{"formula": "Ba5(BO3)3Br", "sg": "C2221, orthorhombic", "xc": "r2SCAN+rVV10", "shear modulus G [GPa]": 22, "Young's modulus [GPa]": 60}
{"formula": "CsBO2 (caesium metaborate)", "sg": "R-3m, rhombohedral", "measured": "CsBO2 (R-3c): formation enthalpy -972 kJ/mol (298 K)", "xc": "r2SCAN+rVV10", "formation energy [eV per atom]": -2.27}
{"formula": "BaLa7SbAs5S2", "sg": "Pmma, orthorhombic", "xc": "r2SCAN+rVV10", "shear modulus G [GPa]": 40, "Young's modulus [GPa]": 99}
{"formula": "Ti2ZnN", "sg": "C2/m", "case": "(001) surface", "xc": "r2SCAN meta-GGA", "surface formation energy [J m⁻²]": 1.36}
{"formula": "BaWS4", "sg": "I41/a, tetragonal", "xc": "r2SCAN+rVV10", "net spin moment [μB per atom]": 0.00}
{"formula": "ordered Ta0.5Nb0.5 (103) surface", "sg": "P4/nmm, tetragonal", "xc": "r2SCAN meta-GGA", "vacuum work function [eV]": 4.24}
{"formula": "NaTi7V7O24(SO4)", "sg": "P1", "xc": "r2SCAN+U", "shear modulus G [GPa]": 48, "Young's modulus [GPa]": 125}
{"formula": "TiCoSi", "sg": "Pnma, orthorhombic", "xc": "r2SCAN meta-GGA", "bulk modulus B [GPa]": 186}